First-principles data

β-Si3N4(0001) with NH2 and NH coverages of 6.0 and 6.0 nm⁻², band of the antisymmetric Si-N stretch of NH bonded to two Si (one mode per cell) at the reacting site after the step N-H* + Si(nPr)(OMe)3 → N-Si(nPr)(OMe)2* + MeOH, 1.5 nm² cell | rev-vdW-DF2 (remark: such values missed their lab check in r2SCAN+rVV10; the product may have lower forms) | harmonic frequency: 947 cm^-1
intermediate local minimum on the PES of the gas-phase insertion MoI4 + SiF2 → Mo(SiF2I)I3, triplet, with both the old and the new bonds, off the path | ωB97X-D3(BJ) | r_Mo–I (bond cleaved in the reaction): 2.73 Å | Mayer bond index of the Mo-I bond that the reaction cleaves: 0.79 | Mo–Si distance (bond formed in the reaction): 2.35 Å | Mayer bond order of the Mo–Si bond formed in the reaction: 0.97 | Si–I distance (bond formed in the reaction): 2.55 Å | Mayer bond order of the Si–I bond formed in the reaction: 0.72
AlAs [F-43m, no. 216], in compression along [110], other stresses relaxed | r²SCAN | relative volume change at 12% compressive strain: -7.4 %
In-Ga-Zn oxide (amorphous, 1:4:1 metal atomic ratio), O atom (bonded to 3 Ga at 1.80 to 2.06 Å), defect-free, quenched sample 7 | r2SCAN with semicore states (remark: such values missed their lab check; a learned potential made the glass) | C_Q (e²qQ/h) of ¹⁷O: 5.11 MHz
bare GaAs(110) surface with no adsorbates, band of the As-Si stretch of Si bonded to As and three C (one mode per cell) at the reacting site after the step SiMe3(NMe2) → SiMe3* + NMe2*, 1.4 nm² cell | rev-vdW-DF2 (remark: the product may have lower forms) | mean length of the bonds involved in the stretch: 2.403 Å
a-InGaZnO4 surface at a coverage of 6.9 OH/nm², loss peak (mostly the antisymmetric deformation of CH3 bonded to Sn; the lower in wavenumber of 2 such) in the infrared difference spectrum (after less before, reacting groups only, field normal to the surface, 20 cm-1 line width) of the step O-SnMe3* + H2O → O-SnMe2(OH)* + CH4 (earlier: SnMe4 binds at O-H and loses Me as CH4), 1.2 nm² cell | r2SCAN+rVV10 (remark: not checked against measurements; one small patch, and a learned potential made the glass; the product may have lower forms) | IR int. loss (normalized per cell, height-matched single line): 1.4 km/mol
W(110)-(2×1)-O (θ = 1/2, 3-fold hollow sites), Cl atom (in Cl3Hf; bonded to Hf, and to W of the surface) of reacted HfCl4 (split into Cl3Hf (on O and W) and Cl (on W)), coverage 0.88 per nm² | r2SCAN ΔSCF on r2SCAN+rVV10 geometries (remark: its lab check passed, but had no case like this; other products may be lower) | Cl 2p3/2 core-level binding energy relative to E_F (calibrated against one experimental peak): 199.02 eV
3C-SiC, Zn_Si center, net spin 2 μB at charge 0 and 1 μB at charge -1 | r²SCAN (remark: such values missed their lab check) | effective phonon energy ħΩ in charge state 0, along the 0/-1 configuration coordinate: 38 meV | relaxation energy in charge state -1, from the equilibrium geometry of charge state 0: 0.23 eV | S (q = -1, from the q = 0 geometry): 4.2 | effective phonon energy ħΩ in charge state -1, along the 0/-1 configuration coordinate: 42 meV
α-cristobalite SiO2(101) with a single-silanol density of 4.9 nm⁻², band of the symmetric Si-C stretch of CH3 bonded to Si (mixed with the symmetric Si-O stretch of O bonded to two Si; one mode per cell) at the reacting site before the step O-SiMe3* + AlMe3 → O-AlMe2* + SiMe4 (earlier: SiMe3(NMe2) binds at O-H and loses NMe2 as HNMe2), 1.6 nm² cell | r2SCAN+rVV10 | mean length of the bonds involved in the stretch: 1.860 Å | Cartesian interatomic force constant along the bond: 15.3 eV/Å²
Si3Ge (P-4m2) doped with indium to 3.8×10²⁰ cm⁻³ (3.12% of the germanium sites), ordered alloy, periodic array of neutral dopants, at the undoped r2SCAN lattice, no spin-orbit coupling | TASK on r2SCAN geometries (remark: the same calculation in HSE06 missed its lab check) | theoretical shift in band-gap energy when the undoped host is given as many holes, balanced by a uniform negative background charge: 0.008 eV | optical mass m_opt with the acceptors replaced by host atoms and jellium at the same hole count: 0.295 m_0 | unscreened ħω_p (undoped host, same hole concentration in jellium): 1.33 eV
Si0.5Ge0.5(100)-(2×1), with one H on each dimer atom, etch step H2O2(g) → H2O (near the surface, with no covalent bond to it) + O (on the site's own Ge and its neighbour Si), with the surface's Ge-Si (the named bond) parted (the first reaction of H2O2 near the Ge-Si dimer bond of (*Si)2(*SiH)GeH), near the site: one Si atom starts bonded to H at 1.49, Ge at 2.38, Ge at 2.39, Ge at 2.44 Å, 1.22 nm² cell | r2SCAN+rVV10 (remark: one random arrangement of the alloy) | zero-point vibrational energy correction to the barrier from the adsorbed state: -0.05 eV | ZPVE correction to the saddle-point energy relative to isolated reactants: -0.01 eV | zero-point energy contribution to the adsorption energy prior to reaction: 0.03 eV | ZPE correction to the reaction energy (separated reactants → product): 0.04 eV
diamond (C), Ar_i center, neutral | r2SCAN + T-matrix (remark: not checked against measurements) | lowest resonant phonon-scattering frequency, sharp or broad, from the scattering phase shifts: 8.1 THz
AlN(0001) surface with 3/4 of the topmost Al atoms terminated by OH and the remaining 1/4 by H2O, O atom (in C2H3O2; bonded to C; accepting 2 H bonds from O) of reacted acetic acid (split into C2H3O2 (on Al) and H (on O)), coverage 1.00 per nm² | HSE06 ΔSCF on r2SCAN+rVV10 geometries (remark: its lab check passed, but had no case like this; the slab has an unscreened polarization field; the surface is metastable, as it has a lower form; the slab's own field lowers the top's lines by roughly 0.55 eV against the substrate's; other products may be lower) | E_B(O 1s) (adsorbate-free surface E_vac = 0, calibrated to one experimental line): 537.00 eV
single interstitial Rh atom in a-Ta2O5, charge 0, mean over cells' lowest sites | r2SCAN+rVV10 on r2SCAN geometries (remark: not checked against measurements; a learned potential made the glass) | solution energy relative to bulk Rh: 2.21 eV | insertion energy relative to an isolated Rh atom: -3.57 eV
TiN(243) surface [Fm-3m, no. 225], unreconstructed, vicinal to Ti-ended (111), lowest-energy edge termination in PBEsol at midway chemical potentials, whose least coordinated atom is Ti with 3 neighbours, with 1 more N atom per period than the crystal and its terraces would have | r2SCAN+rVV10 on rescaled PBEsol geometries (remark: not checked against measurements; run without spin, though a magnetic state lies lower) | surface formation energy (chemical potentials midway between the pure elements' limits): 3.8 J/m2
cubic Y2O3 [Ia-3], Bi on Y's site, charge -3, spin 1/2, on the Y site with 6 O at a mean 2.28 Å, about C1 symmetry, nucleus: O with 3 Y at 2.13 to 2.25 Å, 2.85 Å from the atom with the most spin | r2SCAN on HSE06 geometries (remark: this charge is never the stable one) | e²qQ/h for ¹⁷O: -1.39 MHz | site spin magnetisation (Voronoi-cell integration): 0.086 electrons
bare In0.5Ga0.5As(110), N atom (bonded to 2 C, and to Ga of the surface) of intact adsorbed pyridine, coverage 0.69 per nm² | r2SCAN ΔSCF on r2SCAN+rVV10 geometries (remark: its lab check passed, but had no case like this; the alloy is an ordered stand-in; less sure, as electrons probably drifted into a level that the hole pulls down) | E_B(N 1s) (adsorbate-free surface E_vac = 0, calibrated to one experimental line): 404.74 eV
amorphous Ga-Zn mixed oxide with a molar Ga-to-Zn ratio of 2:1, O atom (bonded to 1 Ga and 2 Zn; 2.99 Å from the defect) at an O vacancy holding one H (charge +1; as H on metal; the missing O was bonded to 2 Ga and 1 Zn; nearest metals Ga at 1.7 Å, Zn at 1.8 Å, Ga at 3.0 Å, Zn at 3.3 Å and Ga at 3.5 Å) | r²SCAN (remark: such values missed their lab check; a learned potential made the glass) | C_Q (e²qQ/h) of ¹⁷O: 5.25 MHz | EFG tensor asymmetry: 0.36
third transition state (TS3) in the aqueous cleavage of the Si-Si bond of Si(OH)3-SiH(SiH3)2, a cluster model of silicon, by OH⁻, 3 further explicit waters, etchant at 1 mol/L, associative path; at this point: H transfer | ωB97M-V/SMD//B3LYP-D4 | q_IAO(central Si): 1.90 e | IAO atomic charge on the departing Si atom: -0.19 e
amorphous In-Ga mixed oxide with a molar In-to-Ga ratio of 1:5, O atom (neighbours Ga at 1.83 Å (which has 4 O), Ga at 1.89 Å (4 O), Ga at 2.14 Å (5 O); 1.45 Å from the defect) at an O vacancy (charge +2; the missing O was bonded to 1 In and 2 Ga; nearest metals Ga at 1.7 Å, Ga at 2.3 Å, In at 2.5 Å, Ga at 3.0 Å and Ga at 3.2 Å) | r²SCAN (remark: not checked against measurements; a learned potential made the glass; without the cell's charged background, about 0.2 eV higher per unit of positive charge; with the core hole its sign may differ) | O 1s XPS binding energy shift (initial-state approximation) referenced to the mean of all O sites in the defect-free film: 0.14 eV | O 1s BE shift (initial state only, same atom, defective minus pristine): 0.60 eV
hydroxylated (1-102) surface of α-Al2O3 with OH coverages of 4.1 nm⁻² (terminal) and 4.1 nm⁻² (bridging), intact adsorbed acetylacetone (enol), coverage 0.82 per nm² | r2SCAN on r2SCAN+rVV10 geometries (remark: at best metastable, as a reacted form is lower) | E_vac(with adsorbate) − E_vac(without adsorbate): -0.78 eV
TiSi(210) slab with one Ag atom substituted at the Ti site 0.4 Å below its Si/Ti-terminated surface, axes b < c < a | BEEF-vdW on rescaled rev-vdW-DF2 geometries (remark: the same calculation in rev-vdW-DF2 missed its lab check on pure metals) | energy to replace one titanium atom with silver using the elemental solids as reservoirs: 1.53 eV | impurity segregation energy, E(this site) − E(same site type 5.1 Å deep): -1.86 eV
amorphous In-Ga-Zn oxide (In:Ga:Zn = 5:1:6), O atom (neighbours In at 2.09 Å (which has 6 O), In at 2.12 Å (3 O), In at 2.17 Å (6 O); 3.52 Å from the defect) at an O vacancy with one H 2.7 Å away (charge -1; as H on metal; the missing O was bonded to 2 In and 2 Zn; the metals nearest to the vacant site are In at 1.7 Å, Zn at 1.9 Å, In at 2.0 Å, Zn at 2.7 Å and Ga at 3.6 Å) | r²SCAN (remark: not checked against measurements; a learned potential made the glass; it may ionize in a larger cell; metals trap two of the electrons, and in HSE06 such forms are almost never as stable as charge +1; without the cell's charged background, about 0.2 eV higher per unit of positive charge; with the core hole its sign may differ) | O 1s XPS binding energy shift (initial-state approximation) referenced to the mean of all O sites in the defect-free film: -0.98 eV | O 1s BE shift (initial state only, same atom, defective minus pristine): -0.45 eV
amorphous Ga2O3, Ga atom (with a share of the trapped electrons; neighbours O at 1.89, 1.90 and 1.91 Å; nearest metal Ga at 2.43 Å; 1.56 Å from the defect) at an O vacancy (charge 0; the missing O was bonded to 3 Ga; nearest metals Ga at 1.4 Å, Ga at 1.6 Å, Ga at 2.3 Å, Ga at 3.1 Å and Ga at 3.6 Å) | r²SCAN (remark: not checked against measurements; a learned potential made the glass; with the core hole its sign may differ) | Ga 1s XPS binding energy shift (initial-state approximation) referenced to the mean of all Ga sites in the defect-free film: 0.07 eV | Ga 1s BE shift (initial state only, same atom, defective minus pristine): 0.19 eV
rutile TiO2, Pt_Ti center, charge +1, spin 1/2, about C1 symmetry, nucleus: O with 3 Ti at 1.92 to 2.05 Å, 2.77 Å from the atom with the most spin | HSE06 | smallest-magnitude principal value of the ¹⁷O hyperfine tensor: 0.73 MHz | intermediate-magnitude principal value of the ¹⁷O hyperfine tensor: 0.82 MHz | oxygen-17 hyperfine interaction tensor eigenvalue farthest from zero: -6.94 MHz | core spin-polarisation contribution to A_iso(¹⁷O): 2.09 MHz
boundary diffusion of the substitutional-Cl/Rh-site-vacancy pair along the Σ3 (112) symmetric tilt boundary with [1-10] tilt axis in CsCl-type RhAl | r²SCAN (remark: not checked against measurements; a path might leave an antisite behind) | migration energy barrier in the [11-1] direction: 4.56 eV | lowest-direction migration energy relative to bulk: 0.51 eV | migration barrier in the easiest direction minus the bulk's, plus the segregation energy: -1.15 eV
amorphous Ga-Zn mixed oxide with a molar Ga-to-Zn ratio of 1:1, O atom (bonded to 1 Ga and 3 Zn at 1.88 to 2.19 Å), defect-free, quenched sample 4 | r2SCAN with semicore states (remark: such values missed their lab check; a learned potential made the glass) | C_Q (e²qQ/h) of ¹⁷O: -3.27 MHz
NH2NH adsorbed on Ru(10-15) precovered with 2.4 Me-amd per nm², 1.69 nm² cell, Me-amd: N,N'-dimethylacetamidinate | RPBE//rev-vdW-DF2 (remark: the same calculation in rev-vdW-DF2 missed its lab check on clean surfaces; the clean surface was searched harder than the layer; the clean surface's cell may differ in width) | change in adsorption energy relative to the clean surface (positive = weaker binding): 1.49 eV
interstitial H in amorphous In-W-O with an In/W atomic ratio of 5/1, mean over 4 sites with 2 In around the hydroxyl's O, Fermi level at the conduction band minimum, against ½H2 | HSE06 (remark: a learned potential made the glass; not checked against measurements; single trapped electrons weren't searched, and may be lower in hybrids) | formation energy in charge state +1: -0.54 eV
interstitial-type O defect near the boundary of non-crystalline HfO2 on non-crystalline Al2O3, 0.9 Å into the amorphous HfO2 from interface 1, bonded to 1 Hf + 1 O at charge +2, bonded to 2 Al + 1 Hf at charge -2 | HSE06 (remark: one site in one model; its depth differs with its charge; this method missed its lab check) | isotropic O-17 hyperfine coupling constant of the atom with the largest spin density, charge state -1: -58.1 MHz
GaCl2(H2O)–NH2 + H3O⁺(aq) (Ga–N acid hydrolysis, GaN cluster model), 3 further explicit waters, etchant at 1 mol/L, hydrolysis | ωB97M-V/SMD//B3LYP-D4 (remark: this method missed its lab check; includes the metal's uptake of water; the metal may hold too few waters) | electronic energy of the entrance-channel complex relative to the separated-reactant asymptote: -68.7 kJ/mol
In-Ga-Zn oxide (amorphous, 1:3:6 metal atomic ratio), Zn atom (bonded to 4 O; 3.82 Å from the defect) at interstitial H (charge -1; as a hydroxyl; nearest metals Ga at 2.3 Å, Zn at 2.3 Å, Zn at 2.6 Å, Zn at 2.7 Å and Zn at 2.8 Å) | HSE06 on r2SCAN geometries (remark: such values missed their lab check; a learned potential made the glass; metals trap two of the electrons, and in HSE06 such forms are almost never as stable as charge +1) | ⁶⁷Zn quadrupolar coupling constant C_Q: -19.6 MHz